DFT results

Crystal & Symmetry & System & Theory & Remark & Isotropic ¹¹⁵In hyperfine coupling a [MHz] & Axial ¹¹⁵In hyperfine coupling b (A∥ = a + 2b) [MHz] \\
\hline
bixbyite In2O3 & Ia-3 & C on O's site next to a vacancy of O, charge +1, spin 1/2, about C1 symmetry, nucleus: In with 1 C at 2.11 Å and 4 O at 2.11 to 2.26 Å, 2.11 Å from the atom with the most spin & r2SCAN on HSE06 geometries & this charge is never the stable one; the isotropic part lacks core polarization & -307 & 4.74 \\
InGaZnO$_4$ & P2/m & vacancy–W defect pair (V$_{\mathrm{In}}$–W$_{\mathrm{In}}$), Ga and Zn ordered in rows, charge +1, spin 1/2, on the In site with 6 O at a mean 2.19 Å and the In site with 6 O at a mean 2.19 Å, about C1 symmetry, nucleus: In with 6 O at 2.14 to 2.22 Å, 5.06 Å from the atom with the most spin & PBEsol on HSE06 geometries & the isotropic part lacks core polarization & -5.20 & 0.27 \\